Simulation summary

- Na3OCl (Pm-3m), (001) plane strained biaxially by -1%: DFT (LDA) E(ε) − E(0) 1.259 meV/atom, avg. in-plane stress (+ = tension) -1.075 GPa
- Al3CuCo2 (C2/m), (001) plane strained biaxially by -2.4%: PET-OMat-S (machine-learned potential) E(ε) − E(0) 11.44 meV/atom, avg. in-plane stress (+ = tension) -6.173 GPa
- Zn3CdMgO5 (R3m), (10-10) plane strained biaxially by +1.5%: SevenNet-l3i5+D3(BJ) (machine-learned potential) E(ε) − E(0) 3.046 meV/atom, avg. in-plane stress (+ = tension) 2.525 GPa
- Si2N2O (Cmc21), (001) plane strained biaxially by +3%: DFT-PBEsol (remark: doubtful) E(ε) − E(0) 23.44 meV/atom
- Al3ScC3 (P63/mmc), uniaxial strain ε = -1% along [0001]: CHGNet 0.3.0 (machine-learned potential) E(ε) − E(0) 0.732 meV/atom, σ_uniaxial (tensile > 0) -1.960 GPa
- Sn2Cu2La (P4/nmm), uniaxial strain ε = +4.5% along [001]: DFT-PBE E(ε) − E(0) 9.540 meV/atom, σ_uniaxial (tensile > 0) 3.166 GPa
- RbNbF3 (Pm-3m), -1.2% uniaxial strain along [110]: CHGNet 0.3.0 (machine-learned potential) E(ε) − E(0) 0.257 meV/atom, σ_uniaxial (tensile > 0) -0.404 GPa
- Ga3AlB4N4P4 (P-6m2), (0001) plane strained biaxially by +1%: PET-OMat-S+D3(BJ) (machine-learned potential) E(ε) − E(0) 4.972 meV/atom, avg. in-plane stress (+ = tension) 5.420 GPa
- GaIn3Te2Se2, free-standing 2D crystal, uniaxial strain εyy = -1%, y in-plane and ⊥ shortest lattice vector: PET-OMAD-S (machine-learned potential) E(ε) − E(0) 0.469 meV/atom, uniaxial stress as force per unit width (positive for tension) -0.415 N/m
- beta-GaS, under biaxial strain of +4.5% in the (0001) plane, other dimensions fixed: PBE+D3(BJ) E(ε) − E(0) 32.83 meV/atom, avg. in-plane stress (+ = tension) 5.139 GPa
- 2H-InCuO2 (P63/mmc), (11-20) plane strained biaxially by +0.8%: DFT-PBEsol E(ε) − E(0) 1.430 meV/atom, avg. in-plane stress (+ = tension) 2.124 GPa
- kesterite Cu2ZnSnSe4 (I-4), -0.75% uniaxial strain along [001]: DFT-PBE E(ε) − E(0) 0.184 meV/atom, σ_uniaxial (tensile > 0) -0.304 GPa
- ordered Si0.5Ge0.5 (C2/m), (100) plane strained biaxially by -1.5%: Tersoff (force field) E(ε) − E(0) 5.861 meV/atom, avg. in-plane stress (+ = tension) -3.006 GPa
- Be2Ge (Fm-3m), (110) plane strained biaxially by +2.25%: MACE-MPA-0 (machine-learned potential) E(ε) − E(0) 7.157 meV/atom, avg. in-plane stress (+ = tension) 3.879 GPa
- Hf3Zr2TiN6 (Cm), -0.5% uniaxial strain along [100]: MACE-MPA-0 (machine-learned potential) E(ε) − E(0) 0.345 meV/atom, σ_uniaxial (tensile > 0) -1.930 GPa
- HfO2 (P42/nmc), +0.5% uniaxial strain along [001]: DFT-PBE E(ε) − E(0) 0.160 meV/atom, σ_uniaxial (tensile > 0) 1.295 GPa